Compound & Symmetry & Case & experiment & Functional & Ionization potential [eV] \\
\hline
ordered Mg$_{0.75}$Zn$_{0.25}$Te & P-43m, cubic & (110)-oriented surface, top layer Mg$_2$Te$_2$, then MgZnTe$_2$, from the bulk band edges & - & HSE06 & 6.11 \\
orthorhombic barium plutonate & - & (100)-oriented surface, top layer 2 O, then BaO, from the bulk band edges & - & HSE06 & 5.12 \\
hexagonal monocalcium aluminate & - & (11-20)-oriented surface, top layer O, then 2 Al, from the bulk band edges & - & HSE06 & 8.47 \\
VO & Pmmn & (010) surface, ending in VO over VO, from the bulk band edges & - & r2SCAN+U & 2.17 \\
AgAl$_4$InTe$_8$ & C2, monoclinic & (001)-oriented surface, top layer Te, then Al, Te, Te and InAl, from the bulk band edges & - & HSE06 & 5.41 \\
ZnInPS & R3m & (11-20) surface, ending in ZnInPS over ZnInPS, from the bulk band edges & - & HSE06 & 5.67 \\
B$_4$Gd$_2$O$_9$ & P-1, triclinic & (100)-oriented surface, top layer a half-occupied layer of B, then O, from the bulk band edges & - & r2SCAN & 6.51 \\
AlBiF$_6$ & R-3, rhombohedral & (11-20)-oriented surface, top layer F, then 2 F, from the bulk band edges & - & HSE06 & 9.82 \\
ordered Sr$_{0.5}$Ca$_{0.5}$O & R-3m, rhombohedral & (10-17)-oriented surface, top layer a half-occupied layer of Ca, then O, from the bulk band edges & - & r2SCAN & 3.65 \\
Ag3FeF8 & P1 & (010) surface, ending in F over AgF, from the bulk band edges & - & r2SCAN & 7.12 \\
As$_3$Ca$_2$Mg$_2$ & C2/m, monoclinic & (10-1)-oriented surface, top layer Mg, then CaAs$_2$, from the bulk band edges & - & r2SCAN & 3.60 \\
CrO$_3$ (chromium trioxide) & Ama2, orthorhombic & (010)-oriented surface, top layer O, then O, from the bulk band edges & - & HSE06 & 9.54 \\
beta-AgCuO$_4$P & - & (001)-oriented surface, top layer Ag, then O, from the bulk band edges & - & HSE06 & 6.98 \\
NbMoO4 & Cmmm & (010) surface, ending in O over NbMoO2, from the bulk band edges & - & r2SCAN+U & 5.44 \\
Sn$_2$H$_3$CPO$_3$Cl$_2$ & P-1, triclinic & (010)-oriented surface, top layer H, then H, HC and SnPOCl, from the bulk band edges & - & HSE06 & 6.16 \\
La6CrGe2S14 & P1 & (010) surface, ending in S over S and La, from the bulk band edges & - & r2SCAN & 4.55 \\
CsCu$_2$Sc$_3$Te$_6$ & C2/m, monoclinic & (20-1)-oriented surface, top layer a half-occupied layer of Cs, then Te, from the bulk band edges & - & r2SCAN+rVV10 & 3.36 \\
Mg4Te3Se & P-4m2 & (100) surface, ending in Mg2Te2 over Mg2TeSe, from the bulk band edges & - & r2SCAN+rVV10 & 6.28 \\
Ba$_2$CaO$_6$U & P2$_1$/c, monoclinic & (001)-oriented surface, top layer 2 O, then CaU, from the bulk band edges & - & HSE06 & 5.08 \\
BaZnO$_2$ (barium zincate) & P3$_1$21, trigonal & (10-10)-oriented surface, top layer Ba, then O, from the bulk band edges & - & HSE06 & 3.95 \\
Sr2La2Cr3MoO12 & C2/m & (11-3) surface, ending in 4 O over O, from the bulk band edges & - & r2SCAN+U & 5.00 \\
cubic lead titanate & Pm-3m, cubic & (211)-oriented surface, top layer a half-occupied layer of O, then PbTiO, from the bulk band edges & PbTiO3 (P4mm): ionisation energy 6.9 eV (valence band maximum relative to vacuum) & HSE06 & 6.62 \\
monoclinic copper germanium sulfide & Cc, monoclinic & (010)-oriented surface, top layer CuGeS$_2$, then Cu$_2$S$_2$, from the bulk band edges & - & r2SCAN & 5.15 \\
F$_2$NP & Cmc2$_1$, orthorhombic & (110)-oriented surface, top layer F, then F and P, from the bulk band edges & - & r2SCAN+rVV10 & 7.93 \\
H$_2$O$_8$Se$_2$Zn & P2$_1$/c, monoclinic & (011)-oriented surface, top layer O (out of H$_2$O), then O, Se, 2 H (out of H$_2$O) and 2 O, from the bulk band edges & - & r2SCAN & 8.94 \\
CaCN$_2$ (calcium cyanamide) & R-3m, rhombohedral & (11-20)-oriented surface, top layer CaCN$_2$, then CaCN$_2$, from the bulk band edges & - & r2SCAN & 4.74 \\
wolframite-type magnesium molybdate & - & (010)-oriented surface, top layer 2 O, then Mg, from the bulk band edges & - & r2SCAN & 7.06 \\
CdS (cadmium sulfide) & P6$_3$mc, hexagonal & (10-10)-oriented surface, top layer a half-occupied layer of Cd$_2$S$_2$, then CdS, from the bulk band edges & CdS (phase not stated): ionisation energy 7.26 eV (photothreshold) & r2SCAN+rVV10 & 6.46 \\
LaP$_3$Sr$_3$ & P2$_1$3, cubic & (210)-oriented surface, top layer SrLa, then P, from the bulk band edges & - & HSE06 & 3.34 \\
BeCd$_2$O$_3$ & Cmc2$_1$, orthorhombic & (110)-oriented surface, top layer O, then Cd, from the bulk band edges & - & r2SCAN & 5.58 \\
SrNiRuO6 & C2 & (001) surface, ending in half a plane of Sr over 3 O, from the bulk band edges & - & r2SCAN+U & 3.41 \\
antifluorite dimagnesium carbide & - & (110)-oriented surface, top layer Mg$_2$C, then Mg$_2$C, from the bulk band edges & - & HSE06 & 4.33 \\